Simulation summary

[PBEsol on r2SCAN geometries] an extra Mo atom in amorphous AlN, charge 0, mean over cells' lowest sites (remark: not checked against measurements; a learned potential made the glass; charge or spin leaves the guest in some cells): solution energy relative to bulk Mo = 3.52 eV, solution energy with a gas-phase Mo atom as reference = -3.60 eV
[r2SCAN+rVV10 on rescaled r2SCAN geometries] Ir (Fm-3m), interstitial I, most stable site, I next to 6 Ir, I taken from HI with release of H2 (remark: not checked against measurements; the small cell strains the interstitial, raising its energy): heat of solution without zero-point correction = 12.79 eV, dissolution energy with r2SCAN zero-point correction = 12.83 eV
[PBE0-D3(BJ) on r2SCAN+rVV10 geometries] a-ZrO2, one H2 molecule, most favorable site in one cell, center to nearest glass atom 2.15 Å before insertion, shortest contact after insertion 1.98 Å for H–O (remark: not checked against measurements; a learned potential made the glass; for the intact gas, which may also react with the glass): dissolution energy (referenced to the free gas, negative if favorable) = 0.28 eV
[PBEsol on r2SCAN geometries] an extra Al atom in porous organosilicate glass (SiCOH) with two methyl groups to three Si, charge 0, mean over cells' lowest sites (remark: not checked against measurements; the glass is a bond-switching model): solution energy relative to bulk Al = 2.31 eV, solution energy with a gas-phase Al atom as reference = -1.50 eV
[PBEsol on r2SCAN geometries] tetragonal tungsten disilicide (No. 139), Cu dopant on a Si site (remark: not checked against measurements; may not be converged with the cell's size): solution energy of Cu relative to bulk Cu and bulk Si = 1.24 eV
[PBEsol on rescaled r2SCAN geometries] tetragonal Al3Ru2 (No. 139), N bound to the Ru vacancy, nitrogen absorbed from gaseous N2 at a site bordered by 5 Al, counting the cost of creating the vacancy by moving one Ru to its elemental phase (remark: not checked against measurements): heat of solution without zero-point correction = 1.64 eV, dissolution energy with r2SCAN zero-point correction = 1.67 eV
[PBEsol on r2SCAN geometries] an extra Mo atom in amorphous Ni55W45, relaxed from the largest voids, mean over sites (remark: not checked against measurements; a learned potential made the glass): solution energy relative to bulk Mo = 0.65 eV
[r2SCAN] trigonal tantalum hemicarbide (No. 164), Ni dopant on a Ta site (remark: not checked against measurements): solution energy of Ni relative to bulk Ni and bulk Ta = 2.96 eV
[optB86b-vdW on r2SCAN geometries] tetragonal CNTi2 (No. 141), Ag dopant on a C site, alloy with ordered site occupancies (remark: not checked against measurements): solution energy of Ag relative to bulk Ag and diamond = 6.14 eV
[r2SCAN] cubic cobalt disilicide (No. 225), Ni dopant on a Si site (remark: not checked against measurements): solution energy of Ni relative to bulk Ni and bulk Si = 1.19 eV
[PBEsol on rescaled r2SCAN geometries] cubic platinum dialuminide (No. 225), interstitial N, ground-state configuration, N adjacent to 4 Al and 1 Pt, N2 gas as the N reservoir (remark: not checked against measurements; a lower, broken-up form of the interstitial isn't counted): heat of solution without zero-point correction = 1.12 eV, dissolution energy with r2SCAN zero-point correction = 1.13 eV
[optB86b-vdW on r2SCAN geometries] trigonal diniobium nitride (No. 162), Si dopant on a Nb site, chemical potentials bounded by the elemental phases or spontaneous vacancy formation, competing compounds not considered (remark: not checked against measurements): dissolution energy of Si from bulk Si (Nb-rich) = 2.64 eV, dissolution energy of Si from bulk Si (N-rich) = 1.06 eV
[RPBE on rescaled r2SCAN geometries] orthorhombic titanium disilicide (No. 70), interstitial C, lowest-energy site, C coordinated by 4 Si, C from CH4 with H2 released (remark: not checked against measurements): heat of solution without zero-point correction = 3.41 eV, dissolution energy with r2SCAN zero-point correction = 2.85 eV
[r2SCAN+rVV10 on r2SCAN geometries] an extra Zn atom in amorphous SiO2 of low density, charge 0, mean over cells' lowest sites (remark: not checked against measurements; the glass is a bond-switching model): solution energy relative to bulk Zn = 1.37 eV, solution energy with a gas-phase Zn atom as reference = -0.31 eV
[r2SCAN+rVV10 on r2SCAN geometries] additional La atom in F-doped silica glass (SiOF) with 7% F, charge state +1, E_F at midgap, averaged over the lowest-energy site of each cell (remark: not checked against measurements; the glass is a bond-switching model): solution energy relative to bulk La = -1.71 eV, solution energy with a gas-phase La atom as reference = -5.92 eV
[rev-vdW-DF2 on r2SCAN+rVV10 geometries] amorphous SiBCN containing 8 atomic percent hydrogen (modeled as Si28B24N54C8H10), one Ne atom, most favorable site in one cell, center to nearest glass atom 3.16 Å before insertion, shortest contact after insertion 3.17 Å for Ne–H (remark: not checked against measurements; the glass is a bond-switching model): dissolution energy (referenced to the free gas, negative if favorable) = -0.13 eV
[RPBE on r2SCAN geometries] cubic titanium nitride (No. 225), Ru dopant on a Ti site (remark: not checked against measurements): solution energy of Ru relative to bulk Ru and bulk Ti = 4.77 eV
[r2SCAN] cubic cobalt aluminide (No. 221), S bound to the Al vacancy, 8 Co and 6 Al around S, counting Al vacancy formation relative to pure Al, S supplied by H2S with loss of H2 (remark: not checked against measurements; run without spin, though r2SCAN would give the crystal moments): heat of solution without zero-point correction = 3.56 eV, dissolution energy including zero-point vibrational energy = 3.46 eV
[PBEsol on rescaled r2SCAN geometries] hexagonal tantalum nitride (No. 187), interstitial O, most stable position, O coordination: 3 Ta + 6 N, O precursor: H2O, by-product: H2 (remark: not checked against measurements): heat of solution without zero-point correction = 2.97 eV, dissolution energy with r2SCAN zero-point correction = 2.80 eV
[r2SCAN on r2SCAN+rVV10 geometries] hydrogenated amorphous silicon carbonitride (SiCN:H) with 21% H (modelled as Si46N32C26H28), one H2 molecule, at one cell's lowest site, centred 2.6 Å from the nearest atom of the undisturbed glass, closest contact H to H 2.51 Å (remark: not checked against measurements; the glass is a bond-switching model; for the intact gas, which may also react with the glass): dissolution energy (referenced to the free gas, negative if favorable) = -0.06 eV
[PBE0-D3(BJ) on r2SCAN+rVV10 geometries] phosphosilicate glass with one P to eight Si (modelled as Si32P4O74), one NH3 molecule, at one cell's lowest site, centred 2.25 Å from the nearest atom of the undisturbed glass, closest contact N to Si 1.98 Å (remark: not checked against measurements; the glass is a bond-switching model): dissolution energy (referenced to the free gas, negative if favorable) = -0.92 eV
[r2SCAN+rVV10 on r2SCAN geometries] added Ir atom in a-Al2O3, charge state 0, averaged over the lowest-energy site in each cell (remark: not checked against measurements; a learned potential made the glass): solution energy relative to bulk Ir = 4.33 eV, solution energy with a gas-phase Ir atom as reference = -3.24 eV
[PBE0-D3(BJ) on r2SCAN+rVV10 geometries] sp²-hybridized amorphous BN, one HCl molecule, most favorable site in one cell, center to nearest glass atom 2.63 Å before insertion, shortest contact after insertion 1.47 Å for H–N (remark: not checked against measurements; the glass is a bond-switching model; for the intact gas, which may also react with the glass): dissolution energy (referenced to the free gas, negative if favorable) = -0.04 eV
[PBEsol on rescaled r2SCAN geometries] cubic rhodium (No. 225), bound vacancy–phosphorus pair, vacancy creation plus P insertion beside 12 Rh, PH3 dissociating to supply P and give off H2 (remark: not checked against measurements): heat of solution without zero-point correction = -0.46 eV
[RPBE on r2SCAN geometries] tetragonal titanium trialuminide (No. 139), Ag dopant on a Ti site, chemical potentials bounded by the elemental phases or spontaneous vacancy formation, competing compounds not considered (remark: not checked against measurements): dissolution energy of Ag from bulk Ag (Ti-rich) = 1.98 eV, dissolution energy of Ag from bulk Ag (Al-rich) = 0.43 eV
[PBE0-D3(BJ) on r2SCAN+rVV10 geometries] a-SiCN:H with 39 at.% H (modeled as Si36N22C28H54), one Xe atom, most favorable site in one cell, center to nearest glass atom 2.11 Å before insertion, shortest contact after insertion 2.76 Å for Xe–H (remark: not checked against measurements; the glass is a bond-switching model): dissolution energy (referenced to the free gas, negative if favorable) = 0.09 eV
[r2SCAN] hexagonal tungsten carbide (No. 187), Cu dopant on a W site, chemical potentials bounded by the elemental phases or spontaneous vacancy formation, competing compounds not considered (remark: not checked against measurements): dissolution energy of Cu from bulk Cu (W-rich) = 4.64 eV, dissolution energy of Cu from bulk Cu (C-rich) = 4.18 eV
[PBEsol on r2SCAN geometries] interstitial Ir atom in amorphous hydrogenated silicon carbonitride, a-SiCN:H, containing 39 at.% H, charge state -1, E_F at midgap, averaged over the lowest-energy site of each cell (remark: not checked against measurements; the glass is a bond-switching model): solution energy relative to bulk Ir = 1.96 eV, solution energy with a gas-phase Ir atom as reference = -6.42 eV
[PBE0-D3(BJ) on r2SCAN+rVV10 geometries] hydrogenated amorphous silicon-carbon alloy (a-SiC:H) with 42 at.% H (model composition Si40C44H60), one Ar atom, most favorable site in one cell, center to nearest glass atom 2.26 Å before insertion, shortest contact after insertion 2.44 Å for Ar–H (remark: not checked against measurements; the glass is a bond-switching model): dissolution energy (referenced to the free gas, negative if favorable) = 0.05 eV
[PBEsol on r2SCAN geometries] interstitial Ru in organosilicate glass (SiCOH) with CH2 making up a quarter of the inter-silicon bridges, charge state -1, E_F at midgap, averaged over the lowest-energy site of each cell (remark: not checked against measurements; the glass is a bond-switching model): solution energy relative to bulk Ru = 5.76 eV, solution energy with a gas-phase Ru atom as reference = -2.01 eV
[PBEsol on r2SCAN geometries] added Mg atom in a-Ta2N, geometry-optimized from the largest cavities, site average (remark: not checked against measurements; a learned potential made the glass; the glass settled further at some sites): solution energy relative to bulk Mg = 0.56 eV
[HSE06 on r2SCAN geometries] extra Cu atom in low-density amorphous SiO2, charge state -1, E_F at midgap, averaged over the lowest-energy site of each cell (remark: not checked against measurements; the glass is a bond-switching model): solution energy with a gas-phase Cu atom as reference = 1.59 eV